First-principles data

## Ga₂IClBr₄ in P1
rev-vdW-DF2 results
formation energy per atom: -1.02 eV atom⁻¹

## InNaSeTe in R3m
r2SCAN meta-GGA results
formation energy per atom: -0.80 eV atom⁻¹

## HfBi₂CaO₆ in R3
MACE-MPA-0 (machine-learned potential) results
formation energy per atom: -2.44 eV atom⁻¹

## Zn₂LaCa₇ in Amm2
r2SCAN meta-GGA results
formation energy per atom: -0.05 eV atom⁻¹

## Al₂Ta₃Ti₃C₄ in P3m1
DFT (PBEsol) results
formation energy per atom: -0.77 eV atom⁻¹

## CuTa₂ in I4/mmm
PET-OMat-S (machine-learned potential) results
formation energy per atom: 0.09 eV atom⁻¹

## Zr₃Te₂Se in R32
vdW-DF-C09 results
formation energy per atom: -1.07 eV atom⁻¹

## PbGa₂Mg₄Ba in P4/mmm
r²SCAN+rVV10 results
formation energy per atom: -0.32 eV atom⁻¹

## Ge₃C in Imm2
DFT-LDA results
remark: doubtful: it includes the strain energy of another functional's geometry
formation energy per atom: 0.66 eV atom⁻¹

## LaNiCuGa in R3m
DFT (PBEsol) results
formation energy per atom: -0.42 eV atom⁻¹

## AgHgSbO4 in I-4
r2SCAN meta-GGA results
formation energy per atom: -0.70 eV atom⁻¹

## SnZnCu₂Se₃S in Cm
MACE-MPA-0 (machine-learned potential) results
formation energy per atom: -0.42 eV atom⁻¹

## BiGa₂PO₈ in Cmmm
DFT-LDA results
formation energy per atom: -1.70 eV atom⁻¹

## Mg3Rh2Ir in Cmmm
DFT-LDA results
formation energy per atom: -0.37 eV atom⁻¹

## Cd₃STe₂ in Imm2
PBEsol+D3(BJ) results
formation energy per atom: -0.36 eV atom⁻¹

## Ir₂NiMn₃Hf₆ in Immm
mBEEF results
remark: doubtful: it includes the strain energy of another functional's geometry
formation energy per atom: -0.54 eV atom⁻¹

## KLuTe2 in R-3m
PET-OMAD-S+D3(BJ) (machine-learned potential) results
formation energy per atom: -1.16 eV atom⁻¹

## Cu₂LaP₂ in I4/mmm
PET-OMat-S (machine-learned potential) results
formation energy per atom: -0.75 eV atom⁻¹

## Al₂In₅P₄As₃ in R3m
DFT (PBEsol) results
formation energy per atom: -0.27 eV atom⁻¹

## BiTlSe3 in R3m
vdW-DF2 results
formation energy per atom: -0.27 eV atom⁻¹

## Ir₄ZrMg₃ in P4/mmm
r2SCAN meta-GGA results
formation energy per atom: -0.61 eV atom⁻¹

## LaAgIn5 in P4/mmm
DFT (PBEsol) results
formation energy per atom: -0.31 eV atom⁻¹

## Zn2Ge in Fm-3m
MS-B86bl results
formation energy per atom: 0.09 eV atom⁻¹

## W₂B₃ in Imm2
MS0 results
formation energy per atom: -0.16 eV atom⁻¹

## CdZnCa₈Ba₂ in I4/mmm
DFT-LDA results
remark: doubtful: it includes the strain energy of another functional's geometry
formation energy per atom: -0.04 eV atom⁻¹

## Al₃TaTi₂ in P2/m
HSE06 hybrid DFT results
formation energy per atom: -0.41 eV atom⁻¹

## Hf₂SSeTe₂ in P3m1
r²SCAN+D3(BJ) results
formation energy per atom: -1.33 eV atom⁻¹

## Ge₂Si in I4/mcm
r2SCAN meta-GGA results
formation energy per atom: 0.61 eV atom⁻¹

## Cr₂La₂O₃S₂ in I4/mmm
WC results
remark: not the ground state; doubtful: it includes the strain energy of another functional's geometry
formation energy per atom: -2.25 eV atom⁻¹

## Bi₂Li₂RbK₃ in Pm
MACE-MPA-0 (machine-learned potential) results
formation energy per atom: -0.40 eV atom⁻¹

## Y₆Si₃Te₂S in C2/m
HSE06 hybrid DFT results
formation energy per atom: -1.33 eV atom⁻¹

## GaRhZr₄ in I422
r2SCAN meta-GGA results
formation energy per atom: -0.56 eV atom⁻¹